Calculated properties

Formula  Space group  System  Functional  Result
gadolinium copper manganese germanide GdCuMnGe₂  I-4m2  -  PET-OMat-S (machine-learned potential)  wavenumber of the lowest-lying optical phonon at the Brillouin zone centre (negative if imaginary) 88.67 cm^-1
AgCuHgSe₄Sn  I-4  -  DFT (r2SCAN)  wavenumber of the lowest-lying optical phonon at the Brillouin zone centre (negative if imaginary) 25.61 cm^-1; isotropic average of the lattice thermal conductivity tensor at room temperature 0.989 W/m·K; lattice contribution to the c-axis thermal conductivity at room temperature 0.906 W/m·K; average lattice thermal conductivity of the isotopically pure crystal at room temperature 0.992 W/m·K
calcium ruthenium nitride Ca₄RuN₄  P-1  -  DFT (r2SCAN)  wavenumber of the lowest-lying optical phonon at the Brillouin zone centre (negative if imaginary) 122.5 cm^-1
ordered GaP₀.₅As₀.₂₅Sb₀.₂₅  P3m1  -2% [1-100] uniaxial strain  GFN1-xTB (tight binding)  wavenumber of the lowest-lying optical phonon at the Brillouin zone centre (negative if imaginary) 29.68 cm^-1
Lu4CS3  I4/mmm  -  hybrid DFT (HSE06)  wavenumber of the lowest-lying optical phonon at the Brillouin zone centre (negative if imaginary) 74.99 cm^-1
K₆O₂S  P-31m  -  SG4  wavenumber of the lowest-lying optical phonon at the Brillouin zone centre (negative if imaginary) 41.98 cm^-1
ordered Hg₀.₂Zn₀.₈Te  R3m  +1.5% [1-100] uniaxial strain  DFT (r2SCAN)  wavenumber of the lowest-lying optical phonon at the Brillouin zone centre (negative if imaginary) 20.85 cm^-1
scandium titanium nitride Sc₄TiN₄  I4/m  -  DFT-PBEsol  wavenumber of the lowest-lying optical phonon at the Brillouin zone centre (negative if imaginary) 244.5 cm^-1; ρab (phonon-limited, 300 K) 21.71 micro-ohm cm; phonon contribution to the c-axis resistivity at room temperature 35.45 micro-ohm cm; electron-phonon coupling constant λ 0.244; electronic mean free path at room temperature 8.683 nm
HfNbRuZn  I4/mmm  +2.25% shear strain between [001] and [110]  DFT-PBEsol  wavenumber of the lowest-lying optical phonon at the Brillouin zone centre (negative if imaginary) 95.76 cm^-1
barium lanthanum tin oxide BaLa₂SnO₆  R3  -1.5% [0001] uniaxial strain  DFT-PBEsol  wavenumber of the lowest-lying optical phonon at the Brillouin zone centre (negative if imaginary) 86.17 cm^-1; orientationally averaged electronic relative permittivity εr,∞ 4.439; n∞ (orientational average) 2.107; linear birefringence (e-ray index minus o-ray index) -0.079
HLaO₃Se  P2₁/m  -  hybrid DFT (HSE06)  wavenumber of the lowest-lying optical phonon at the Brillouin zone centre (negative if imaginary) 38.56 cm^-1
copper indium antimonide Cu₃InSb  P-6m2  -  MACE-MPA-0 (machine-learned potential)  wavenumber of the lowest-lying optical phonon at the Brillouin zone centre (negative if imaginary) -33.63 cm^-1